Computed values

formula  case  functional  on-site force constant of C (softest direction) [eV/Å²]  on-site force constant of C (intermediate direction) [eV/Å²]  on-site force constant of C (stiffest direction) [eV/Å²]
wurtzite beryllium oxide  C_{Be} defect, charge +2  r²SCAN  38.3  39.4  39.4